DFT results

* orthorhombic Mo₃ReS₆Te₂ [#25], Cl_S defect (site 2 of 3), 8.33% Cl substitution: r2SCAN+D3(BJ) density of states within about 0.4 eV of the Fermi level 0.221 states/eV per atom
* C15 LuRh2 [Fd-3m], Pt substituting for Rh, 1 in 16: r2SCAN+rVV10 density of states within about 0.4 eV of the Fermi level 0.667 states/eV per atom
* TiMo3Te8 [Cm], I substituting for Te (site 1 of 4), 1 in 16: mBEEF density of states within about 0.4 eV of the Fermi level 0.348 states/eV per atom
* MoGeSi [P4/nmm], neutral Ge-on-Si antisite, 24-atom cell: HSE density of states within about 0.4 eV of the Fermi level 0.091 states/eV per atom
* CsCl-type InRh: BEEF-vdW density of states within about 0.4 eV of the Fermi level 0.522 states/eV per atom
* orthorhombic HfNiSb [#51]: rVV10 (remark: doubtful: the average over energy may be far from the value at the Fermi level itself, and can even change the other way) density of states within about 0.4 eV of the Fermi level 0.636 states/eV per atom
* tetragonal AuCa₅Pd₄ [#123], Ca_Pd× defect (next to 8 Ca and 6 Pd), calculated in a cell of 40 atoms: r2SCAN+SOC density of states within about 0.4 eV of the Fermi level 0.380 states/eV per atom
* tetragonal AgHfPd₆ [#123], Au_Ag defect, site fraction 1/4: r²SCAN density of states within about 0.4 eV of the Fermi level 0.735 states/eV per atom
* ScRhGa5 [P4/mmm]: HSE03 density of states within about 0.4 eV of the Fermi level 0.254 states/eV per atom
* TiCu2Al [P63/mmc], Pt substituting for Cu, 1 in 16: r²SCAN density of states within about 0.4 eV of the Fermi level 0.438 states/eV per atom
* monoclinic GaLa₃O [#12]: BEEF-vdW density of states within about 0.4 eV of the Fermi level 0.980 states/eV per atom
* triclinic Al₁₁PbRu₂ [#1], distant pair: mBEEF (remark: doubtful: the average over energy may be far from the value at the Fermi level itself, and can even change the other way) density of states within about 0.4 eV of the Fermi level 0.295 states/eV per atom